Within rev-vdW-DF2, the reaction cyclo[C(CHCH2)CCHCHCH]* → cyclo[C(CHCH2)CCCHCH]* + H* on Ru(10-15) (remark: this method missed its lab check) is found to have an activation barrier from the adsorbed reactant of 0.75 eV.
the splitting of CH₂CH* into CH₂* and CH* on the RuAl(100) surface with aluminum as the outermost layer was studied in optB88-vdW//rev-vdW-DF2 (remark: the same calculation in rev-vdW-DF2 missed its lab check), where its activation barrier from the adsorbed reactant equals 1.98 eV.
Rh(acac)2* → Rh(CH₃C(O)CHC(CH₂)O)(acac)* + H* on Rh(111) (acac: acetylacetonate) was studied in RPBE//rev-vdW-DF2, where its activation barrier from the adsorbed reactant equals 0.41 eV.
Ti(HCl)NCl* → TiNCl* + HCl* on N/Ti-terminated TiN(100) was studied in RPBE//rev-vdW-DF2 (remark: freeing the products takes more than this barrier; a reactant or product has no intact minimum), where its activation barrier from the adsorbed reactant equals 0.14 eV.
CHC* → C2* + H* on Ir(111) was studied in RPBE//rev-vdW-DF2, where its activation barrier from the adsorbed reactant equals 1.52 eV.
MoOCl₄* → MoOCl₃* + Cl* on Mo(110) was studied in RPBE//rev-vdW-DF2 (remark: the saddle has no imaginary mode on a rigid slab; it probably has a faster way to split; the saddle is mainly another motion than the bond's breaking), where its activation barrier from the adsorbed reactant equals 0.00 eV and its energy of the transition state relative to the gas-phase reactant equals -3.89 eV.
Mo(NH)(CO)₃* → MoN(CO)₃* + H* on the Mo/N-terminated β-Mo₂N(001) surface was studied in optB88-vdW//rev-vdW-DF2 (remark: the same calculation in rev-vdW-DF2 missed its lab check), where its activation barrier from the adsorbed reactant equals 1.49 eV.
Within rev-vdW-DF2, cyclo[CH(SiH₃)CHCHCHCH]* ⟶ (Cp)* + SiH₃* on NiSi(111) with mixed Ni/Si termination (remark: this method missed its lab check; a much lower path may exist; the saddle is mainly another motion than the bond's breaking) is found to have an activation barrier from the adsorbed reactant of 1.52 eV and an energy of the transition state relative to the gas-phase reactant of -0.29 eV.